## ordered MoS₁.₅Se₀.₅ in P3m1, no. 156, neutral Se on the Mo site (SeMo) (next to 3 S and 3 Se), 24-atom supercell, elemental reference states
vdW-DF-C09 results
remark: doubtful: it includes the strain energy of another functional's geometry
formation enthalpy: 6.28 eV

## ordered Ta₀.₅Nb₀.₅WMo in Amm2, no. 38
SevenNet-l3i5 (machine-learned potential) results
modulus of rigidity (Hill average): 57.18 GPa
E_Hill: 159.6 GPa

## ordered GaSe₀.₇₅S₀.₂₅ in P3m1, no. 156
HSE06@PBE results
calculated largest eigenvalue gap in the neighborhood of the Fermi level: 1.642 eV
calculated ε(lowest unoccupied) − ε(highest occupied): 1.642 eV

## SrCaN in P2/m, (110) surface, 6.3 Å film
AM05 results
N(E) within ~0.2 eV of E_F: 0.425 states/eV per atom

## ordered In₀.₅Ga₀.₅Se in Pm, no. 6, Cd replacing Ga (CdGa) (site 3 of 4), 1 out of 8
PBE+D3(BJ) results
lattice parameter along the a axis: 8.362 Å
cell length b: 3.930 Å
c-axis lattice parameter: 13.64 Å
mean dopant–neighbour distance over the 4 closest atoms: 2.663 Å
atomic volume change ΔΩ/Ω_0: 0.347 %

## PtNiSiGe in P2₁, no. 4, (001)-oriented surface, thickness t = 14.1 Å
DFT-LDA results
N(E) within ~0.2 eV of E_F: 0.351 states/eV per atom

## ordered Ge₀.₅Sn₀.₅S₀.₅Se₀.₅ in R3m, no. 160, (112̄0)-oriented surface, thickness t = 8.0 Å
DFT (PBE) results
valence band maximum below the vacuum level: 4.67 eV

## scheelite-type PbWO₄ in I4₁/a, no. 88, (001)-oriented surface, thickness t = 9.0 Å
r2SCAN meta-GGA results
surface energy σ: 0.38 J/m²

## GaP in C2/m, no. 12, neutral interstitial Ga (Gaᵢ), in-plane strain: -1% biaxial, plane: (112̄0), cell size: 36 atoms, μ_Ga at the Ga-rich limit
PET-OMat-S (machine-learned potential) results
formation enthalpy: 2.58 eV

## CsRbF2 in P4/mmm
HSE06@PBE results
calculated bandgap: 7.24 eV

## ordered MoS₀.₂₅Se₀.₂₅Te₁.₅ in Pm, no. 6, atomically thin sheet, thickness 1 layer
DFT-LDA results
N(E) within ~0.2 eV of E_F: 0.323 states/eV per atom

## PdCo₂ in P6₃/mmc, no. 194, (101̄0)-oriented surface, thickness t = 14.5 Å
DFT (PBEsol) results
total magnetic moment per atom: 1.38 μB per atom